Calculated properties

Formula  System  Method  Remark  Arrhenius activation energy of molecular desorption at 250 °C [eV]  log10[k$_{des}$,mol (s⁻¹)] at 150 °C  log10[k$_{des}$,mol (s⁻¹)] at 250 °C
amorphous HfO$_2$ with 6.7×10¹⁴ OH/cm²  tetraisopropoxohafnium adsorbed on a full inhibitor layer of (dimethylamino)trimethylsilane (bound by SiMe3(NMe2) + H* → SiC3H9* + C2H7N; 2.5 per nm²), supercell area of 1.19 nm²  transition-state theory on rev-vdW-DF2//r2SCAN+rVV10  not checked against measurements; crowded by its periodic images; one patch of a glass that a learned potential made; with estimated vibrations  0.76  10.8  12.5